Simulation summary

Q: What does r²SCAN give for CsNpO4 (P21/c)?
A: The calculated minimum vertical band gap in the presence of SOC is 1.03 eV.

Q: What does r²SCAN give for Cs3NaO8W2 (P-3m1)?
A: The calculated minimum vertical band gap in the presence of SOC is 5.74 eV.

Task: estimate the r2SCAN+rVV10 result for C14H18CuIN4S2 (C2/c).
Answer: calculated minimum vertical band gap in the presence of SOC 2.22 eV

Task: estimate the r2SCAN+rVV10 result for STe (P1).
Answer: calculated minimum vertical band gap in the presence of SOC 1.24 eV

Task: estimate the r²SCAN result for Bi2O6PdZn (R3).
Answer: calculated minimum vertical band gap in the presence of SOC 0.95 eV

Task: estimate the r²SCAN result for Ag2AuF8Tl (P-1).
Answer: calculated minimum vertical band gap in the presence of SOC 0.99 eV

Task: estimate the r²SCAN result for AuRb3Sn4 (Pmmn).
Answer: calculated minimum vertical band gap in the presence of SOC 0.94 eV

Task: estimate the r²SCAN result for CdF8Hg2Sr (I-4m2).
Answer: calculated minimum vertical band gap in the presence of SOC 2.49 eV

Task: estimate the r2SCAN+rVV10 result for AgCl3CsTl (P21/m).
Answer: calculated minimum vertical band gap in the presence of SOC 3.39 eV

Task: estimate the r²SCAN result for F7LaSn (P21/c).
Answer: calculated minimum vertical band gap in the presence of SOC 6.45 eV

Q: What does r2SCAN+rVV10 give for CaCl5KSn (C2/c)?
A: The calculated minimum vertical band gap in the presence of SOC is 3.70 eV.

Q: What does r²SCAN give for CaO3Sn (R-3c)?
A: The calculated minimum vertical band gap in the presence of SOC is 3.31 eV.